According to r2SCAN shifted to the HSE06 gap, Ca2Ta2O7 (Cmc21) has a long-wavelength refractive index of 2.00, an electronic dielectric constant of 3.99, a refractive index at a wavelength of 589 nm of 2.04, a long-wavelength Δn of 0.026, a birefringence at 589 nm of 0.028 and an Abbe number V$_d$ of 33.

According to r2SCAN shifted to the HSE06 gap, β-RuP4 (P-1) has a long-wavelength refractive index of 3.68, an electronic dielectric constant of 13.6, a refractive index at a wavelength of 589 nm of 4.26, a long-wavelength Δn of 0.095, a birefringence at 589 nm of 0.167 and an optical absorption edge at 1 μm⁻¹ (direct transitions only) of 2.27 eV.

According to r2SCAN+rVV10 shifted to the HSE06 gap, H9Si3N (P-1) has a long-wavelength refractive index of 1.65, an electronic dielectric constant of 2.71, a refractive index at a wavelength of 589 nm of 1.67, a long-wavelength Δn of 0.026, a birefringence at 589 nm of 0.027 and an Abbe number V$_d$ of 42.

At the r2SCAN+rVV10 shifted to the HSE06 gap level, InRhCl$_6$ (C2, monoclinic) shows a long-wavelength refractive index of 2.00, an electronic dielectric constant of 4.00, a refractive index at a wavelength of 589 nm of 2.07, a long-wavelength Δn of 0.066, a birefringence at 589 nm of 0.078 and an Abbe number V$_d$ of 21.

According to r2SCAN shifted to the HSE06 gap, Na$_3$LiPu$_3$S$_8$ (R$\bar{3}$m, rhombohedral) has a long-wavelength refractive index of 2.53, an electronic dielectric constant of 6.43, a refractive index at a wavelength of 589 nm of 2.63, a long-wavelength Δn of 0.479, a birefringence at 589 nm of 0.577 and an optical absorption edge at 1 μm⁻¹ (direct transitions only) of 1.56 eV.

According to r2SCAN shifted to the HSE06 gap, Ag$_7$Nb(SO$_4$)$_6$ (R$\bar{3}$, rhombohedral) has a long-wavelength refractive index of 1.81, an electronic dielectric constant of 3.28, a refractive index at a wavelength of 589 nm of 1.86, a long-wavelength Δn of 0.008, a birefringence at 589 nm of 0.013 and an Abbe number V$_d$ of 18.

At the r2SCAN+rVV10 shifted to the HSE06 gap level, Rb2LiIrCl6 (P-3m1) shows a long-wavelength refractive index of 1.81, an electronic dielectric constant of 3.28, a refractive index at a wavelength of 589 nm of 1.85, a long-wavelength Δn of 0.006, a birefringence at 589 nm of 0.006 and an Abbe number V$_d$ of 33.

At the r2SCAN shifted to the HSE06 gap level, CaZr(PO4)2 (Pnma) shows a long-wavelength refractive index of 1.71, an electronic dielectric constant of 2.92, a refractive index at a wavelength of 589 nm of 1.73, a long-wavelength Δn of 0.047, a birefringence at 589 nm of 0.049 and an Abbe number V$_d$ of 55.